Computed values

According to r2SCAN+rVV10, Ti at the Bi position in a sheet of BiFSe₂Sr (1 out of 4) (remark: doubtful) has a work function Φ of 4.4 eV.

According to r2SCAN meta-GGA, a (001)-cut slab of Ta₂W (thickness ~10 Å, V replacing the outermost Ta atoms) (remark: doubtful) has a work function Φ of 3.5 eV.

At the DFT (PBEsol) level, a (010)-oriented surface of monoclinic Hf₂N₃Y₂ [No. 12] (film thickness 8.4 Å) shows a work function Φ of 3.0 eV.

According to DFT (PBEsol), a (100)-oriented surface of monoclinic CoNi₂Si₆ [No. 12] (film thickness 7.6 Å) has a work function Φ of 5.0 eV.

According to HSE06 hybrid DFT, the (010) surface of Ca4PdIn [C2/c] (13.8 Å film) has a work function Φ of 3.0 eV.

According to HSE06 hybrid DFT, a (100)-oriented surface of tetragonal Ir₂LaZr₂ [No. 139] (film thickness 4.5 Å) has a work function Φ of 3.2 eV.

At the rMS-RPBEl level, a (110)-oriented surface of tetragonal Cu₅Mo [No. 123] (film thickness 9.0 Å) shows a work function Φ of 4.2 eV.

At the DFT-LDA level, an isolated sheet of monoclinic NiS₃SnTi [No. 11] (2 monolayers) shows a work function Φ of 4.2 eV.